Calculated properties

1. gas-phase ion-pair formation e⁻ + SiF3(acac) → SiF3⁻ + acac⁺ (rearranged) + e⁻, acac: acetylacetonato: ωB97M-V//ωB97X-D3(BJ) (remark: not checked against measurements) reaction threshold energy from thermochemistry at 0 K 10.57 eV
2. surface reaction SiCl2_ads → SiCl_ads + Cl_ads on single-crystal Mo(111): r²SCAN+rVV10//rev-vdW-DF2 (remark: the same calculation in rev-vdW-DF2 missed its lab check; further bonds break past the saddle) energy barrier for the surface reaction from the adsorbed initial state 0.11 eV, apparent activation energy relative to the gas-phase reactant -3.74 eV
3. Si(100)-(2×1), with one H on each dimer atom, C atom (in C2H6In; bonded to 3 H and In; one of 2 alike) of the adsorbed product of the step Si-H* + InMe3 → Si-InMe2* + CH4, coverage 0.85 per nm²: r²SCAN ΔSCF on r²SCAN+rVV10 geometries (remark: its lab check passed, but had no case like this; the product may have lower forms) C 1s XPS binding energy referred to the vacuum level of the surface before adsorption and calibrated to a single measured peak 288.42 eV
4. amorphous SiO2 with 4.1×10¹⁴ OH/cm², reaction Ru(chd)(CO)3 → Ru(chd)(CO)2* + CO (Ru(chd)(CO)3 = tricarbonyl(1,3-cyclohexadiene)ruthenium) at a full inhibitor layer of (dimethylamino)trimethylsilane (bound by SiMe3(NMe2) + H* → SiC3H9* + C2H7N; 2.8 per nm²), less one molecule per cell,, surface cell area 1.45 nm², p = 10 Pa: transition-state theory on ωB97M-V//r²SCAN+rVV10 (remark: not checked against measurements; one patch of a glass that a learned potential made; the slab has a lower form; with estimated vibrations) activation energy for reaction out of the adsorbed state from the Arrhenius equation at 250 °C 1.48 eV, log10[k(250 °C)/s⁻¹] for the adsorbed precursor state reacting -0.3, base-10 logarithm of the reactive sticking coefficient, 250 °C -12.2
5. C at the fcc Rh Σ7 (321)[-111] symmetric tilt GB, one solute per 0.81 nm² of boundary area: DFT-PBEsol (remark: only its sign in r2SCAN was checked against measurements) Rice-Wang change in work of separation per solute atom, solute at its most stable site on either fracture surface (negative if embrittling) -0.69 eV
6. clean TiN(100) surface, tetrakis(dimethylamido)hafnium adsorbed on a full inhibitor layer of trimethoxy(propyl)silane (bound by Si(nPr)(OMe)3 → SiC5H13O2* + CH3O*; 1.7 per nm²), less one molecule per cell,, surface cell area 1.78 nm², p = 10 Pa: transition-state theory on rev-vdW-DF2//r²SCAN+rVV10 (remark: not checked against measurements; its electronic state is in doubt; with estimated vibrations) log10 θ_eq of the intact molecule at 250 °C, neglecting reactions -7.5
7. the gas-phase dissociative electron attachment e⁻ + Ru(CO)3(thf) → Ru(CO)3⁻ + THF, thf: tetrahydrofuran: PBE0-D3(BJ)//ωB97X-D3(BJ) (remark: not checked against measurements) reaction threshold energy from thermochemistry at 0 K -0.58 eV
8. aqueous conversion of [Cu(C4H2O4)(H2O)3] (square pyramidal, doublet, ligand bound by 2 carboxyl O) to [Cu(C4H2O4)(H2O)5] (octahedral, doublet, ligand bound by 1 carboxyl O), balanced by liquid water; ligand, in any protonation state: maleate: ωB97M-V/SMD//B3LYP-D4 with 12 explicit outer waters and a learned potential's vibrations (remark: not checked against measurements; unsure by about 10 kJ/mol) standard Gibbs energy difference (products − reactants) at 25 °C 7.0 kJ/mol
9. dissociation of adsorbed AlBrI3 into AlBrI2* and I* on Al-terminated Al3Ta(110): harmonic transition-state theory on RPBE//rev-vdW-DF2 (remark: an earlier saddle may be higher) log10(k_rev/s⁻¹) at 300 °C, per site at unit coverages 3.7
10. RuCl2(CO)2 adsorbed on Ru(0001) precovered with 5.9 N per nm², 1.02 nm² cell: rev-vdW-DF2 (remark: this method missed its lab check on clean surfaces) formation energy with Ru(s), CH4(g), H2O(g), HCl(g) and H2(g) as reference species 1.48 eV, change in adsorption energy relative to the clean surface (positive = weaker binding) 1.66 eV
11. cyclopentadiene dehydrogenation (CpH* → (Cp)* + H*) on Si-terminated CoSi2(111): harmonic transition-state theory on optB88-vdW//rev-vdW-DF2 (remark: the same calculation in rev-vdW-DF2 missed its lab check on barriers) lg(k_fwd/s⁻¹) at 200 °C 6.5, lg(k_fwd/s⁻¹) at 300 °C 8.0, lg(k_fwd/s⁻¹) at 400 °C 9.1, log10(k_rev/s⁻¹) at 300 °C, per site at unit coverages 7.2, log₁₀ of the surface reaction probability per collision from the gas phase at 300 °C -2.8
12. surface reaction Ta(NH3)Br5(a) → Ta(NH3)Br4(a) + Br(a) on the N termination of ε-TaN(10-11): harmonic transition-state theory on RPBE//rev-vdW-DF2 (remark: the saddle is mainly another motion than the bond's breaking) lg(k_fwd/s⁻¹) at 200 °C 13.0, lg(k_fwd/s⁻¹) at 300 °C 13.1, lg(k_fwd/s⁻¹) at 400 °C 13.1, log10(k_rev/s⁻¹) at 300 °C, per site at unit coverages -13.4
13. amorphous multicomponent oxide with In, Ga and Zn cations in a mole ratio of 1:2:1, H atom (neighbours Zn at 1.70 Å (which has 4 O); nearest O at 2.33 and 2.47 Å) with the most spin in its sphere at interstitial H (charge 0; as H on metal; nearest metals Zn at 1.7 Å, Ga at 2.5 Å, Ga at 2.8 Å, Ga at 2.9 Å and In at 2.9 Å): DFT-r2SCAN (remark: a learned potential made the glass; this form is never the stable one in HSE06) Fermi contact term of the ¹H hyperfine interaction 1009 MHz, weakest principal hyperfine coupling to the hydrogen-1 nucleus 1007 MHz, intermediate-magnitude principal value of the ¹H hyperfine tensor 1009 MHz, principal hyperfine parameter A_ii of ¹H (largest in magnitude) 1011 MHz
14. β-ZrF4(100) with one extra ZrF4 unit, reaction Zr* + 4 F* + NH3(g) → ZrF4(NH3)(g) at the added Zr atom (originally bonded to 6 F), surface unit cell of 1.54 nm²: ωB97M-V//r²SCAN+rVV10 (remark: not checked against measurements) overall reaction energy, normalized per atom removed 1.00 eV
15. H/In2O3(111) (bixbyite, 10.1 atoms nm⁻² adsorbed on the clean surface), surface unit cell of 1.78 nm²: r²SCAN+rVV10 (remark: a rebuilt layer, which a real surface needn't reach; electrons probably enter the slab's conduction band, so it's sensitive to the cell and method; from a provisional projection) back-bond strength as mean ICOHP before modification, O–In bonds that stay intact at surface O bonding to 1 added H -3.75 eV, ⟨ICOHP⟩ of intact O–In backbonds, after modification, surface O with 1 added H -2.99 eV
16. aqueous cleavage of the Si-N bond of Si(SiH3)(NH2)2-NHSiH3 (a cluster model of silicon-rich nitride) by water, extra explicit H2O: 3, medium: pure water, mechanism: associative: LC-ωPBE-D3(BJ)/SMD//B3LYP-D4 (remark: this method missed its lab check; in ωB97M-V/SMD it lies below a neighboring minimum, so is no barrier from that side) free energy of the third activated complex (H transfer) relative to the sum of the individual reactant free energies at 25 °C 21.8 kJ/mol
17. amorphous multicomponent oxide with In, Ga and Zn cations in a mole ratio of 3:2:1, In atom (with a share of the trapped electrons; neighbours O at 2.05, 2.10 and 2.24 Å; nearest metal Ga at 2.62 Å; 2.09 Å from the defect) at an O vacancy holding one H (charge -1; as H on metal; the missing O was bonded to 2 In, 1 Ga and 1 Zn; nearest metals Ga at 2.1 Å, In at 2.1 Å, Zn at 2.4 Å, In at 2.5 Å and In at 3.6 Å): DFT-r2SCAN (remark: a learned potential made the glass; metals trap two of the electrons, and in HSE06 such forms are almost never as stable as charge +1; includes a lasting rearrangement of the glass) sphere-projected s population difference for the same atom (defective minus defect-free) 0.14
18. NO adsorbed on bare monoclinic HfO2(-111), coverage 0.76 per nm², intact: RPBE-D3//r²SCAN+rVV10 (remark: not checked against measurements) energy of adsorption, negative when adsorption is favorable -0.37 eV
19. gas-phase dissociative ionization e⁻ + SnMe3(acac) → SnMe2(acac) + CH3⁺ + 2 e⁻, acac: acetylacetonato: r²SCAN-D4//ωB97X-D3(BJ) (remark: not checked against measurements) reaction threshold energy from thermochemistry at 0 K 12.66 eV
20. 4H-SiC(0001) that is otherwise covered with H, reaction SiH3* → SiH2* + H* (decomposition of an adsorbed fragment; the group's H moves to a surface Si atom that is two bonds from its site) at two neighbouring top atoms (Si-SiH3 and bare Si), surface cell area 0.98 nm²: rev-vdW-DF2//r²SCAN+rVV10 (remark: r2SCAN+rVV10 missed its lab check on barriers) E_act 0.39 eV, reverse barrier 0.45 eV
21. reaction Pt(CH3)2(cod)(g) + 1/2 Si2H6(g) → PtSi(s) + 5 C2H2(g) + 11/2 H2(g), cod: 1,5-cyclooctadiene: rev-vdW-DF2 (remark: this method missed its lab check, putting depositions too far uphill) ΔE_elec of reaction 11.04 eV, ΔG_rxn (200 °C, each gas at 1 bar) 3.51 eV, ΔG_rxn (300 °C, each gas at 1 bar) 2.22 eV, ΔG_rxn (400 °C, each gas at 1 bar) 0.91 eV
22. an isolated pair of neutral Cu and Pd atoms, lowest electronic state found, the interaction energy over the bare nuclei's repulsion: scalar-relativistic r²SCAN (remark: not checked against measurements) screening function at an interatomic distance of 0.7 Å 0.0215, screening function at an interatomic distance of 0.8 Å 0.0145, screening function at an interatomic distance of 0.9 Å 0.0100, screening function at an interatomic distance of 1 Å 0.00693, screening function at an interatomic distance of 1.1 Å 0.00476, screening function at an interatomic distance of 1.2 Å 0.00323
23. single Sb atom adsorbed on free-standing pentagonal PdSe2 monolayer: DFT-HSE06 (remark: such values missed their lab check) charge-state transition level (+/0) referenced to the VBM 0.53 eV, charge-state transition level (+/0) under the CBM 1.68 eV, (+1/0) charge transition level relative to the vacuum level -5.45 eV, charge-state transition level (0/-) referenced to the VBM 1.70 eV, charge-state transition level (0/-) under the CBM 0.51 eV, (0/-1) charge transition level relative to the vacuum level -4.27 eV
24. ZrAl3-type Pd3Tl (I4/mmm), r2SCAN structure: LAK ballistic conductance per unit area across the (001) plane 0.203 ×10¹⁵ S/m², ballistic conductance per unit area across the (100) plane 0.216 ×10¹⁵ S/m², ballistic conductance per unit area across the (110) plane 0.210 ×10¹⁵ S/m², ballistic conductance per unit area across the (101) plane 0.213 ×10¹⁵ S/m², ballistic conductance per unit area across the (111) plane 0.211 ×10¹⁵ S/m²
25. reaction [NbO(OH)3(H2O)2] + C2H5NO2 ⇌ [NbO(C2H4NO2)(OH)2(H2O)] + 2 H2O in aqueous solution, ligand, in any protonation state: glycinate: ωB97M-V/C-PCM//B3LYP-D4 with no outer waters (remark: not checked against measurements, and ωB97M-V/SMD's mean absolute error on binding constants is 8.1 log units) decimal logarithm of the equilibrium constant K at 25 °C 10.1
26. the gas-phase dissociation In(MeCp)Me2 → In(MeCp)Me + CH3: r²SCAN-D4//ωB97X-D3(BJ) (remark: not checked against measurements) bond dissociation energy (BDE) at 0 K 2.22 eV
27. amorphous InGaZnO4 of low density (5.53 g/cm³), Ga atom (bonded to 5 O; to 4 O without the defect; 2.95 Å from the defect) at interstitial H (charge -1; as a hydroxyl; nearest metals Ga at 2.4 Å, In at 2.6 Å, In at 2.7 Å, Ga at 2.7 Å and Ga at 2.9 Å): LAK on r²SCAN geometries (remark: such values missed their lab check; a learned potential made the glass; metals trap two of the electrons, and in HSE06 such forms are almost never as stable as charge +1) ⁷¹Ga C_Q -19.6 MHz
28. otherwise Cl-covered Si(001)-2×1, reaction C2H4(g) → C2H4* (addition to dangling bonds; one C atom bonds to each site) at the two atoms of one dimer (bare Ge and bare Ge), 2.36 nm² cell: r²SCAN+rVV10 TS bond distance C-Ge, shorter of the two bonds formed in the reaction 2.16 Å, distance between C and Ge at the transition state, the longer of two bonds the reaction forms 2.86 Å, lower bound on the imaginary mode frequency at the first-order saddle point 150 1/cm
29. LuSi (Cmcm), 0.2 at.% excess Lu: r²SCAN + transition-state theory with r²SCAN vibrations (remark: this method missed its lab check on diffusion in compounds; a lower path may exist) E_a of the net-transport (non-tracer) diffusivity of Lu along a at 300 °C 3.54 eV, log10 D_Lu (cm²/s) at 100 °C, ∥ a, net transport, not tracer -50.6, log10 D_Lu (cm²/s) at 300 °C, ∥ a, net transport, not tracer -33.9, log10 D_Lu (cm²/s) at 400 °C, ∥ a, net transport, not tracer -29.3, a-axis diffusion prefactor D_0 for net transport of lutetium, not tracer 0.002 cm²/s, activation volume of the non-tracer, net-transport diffusivity of Lu in the [100] direction 0.98 atomic volumes
30. clean InP(110) surface, Si atom (in C3H9Si; bonded to 3 C, and to P of the surface) of the adsorbed product of the step SiMe3(NMe2) → SiMe3* + NMe2*, areal coverage of 0.68 per square nanometer: r²SCAN ΔSCF on r²SCAN+rVV10 geometries (remark: its lab check passed, but had no case like this; the product may have lower forms) Si 2p3/2 XPS binding energy referred to the vacuum level of the surface before adsorption and calibrated to a single measured peak 105.15 eV
31. WO* + * → W* + O* on W(110), with * a surface site: optB88-vdW//rev-vdW-DF2 (remark: the same calculation in rev-vdW-DF2 missed its lab check) energy barrier for the surface reaction from the adsorbed initial state 0.79 eV
32. bare WC(0001), ending in W, (dimethylamino)trimethylsilane adsorbed, 0.88 nm² surface unit cell: optB88-vdW//r²SCAN+rVV10 (remark: not checked against measurements; a lower, reacted state exists) energy of molecular adsorption, with negative values meaning bound -1.19 eV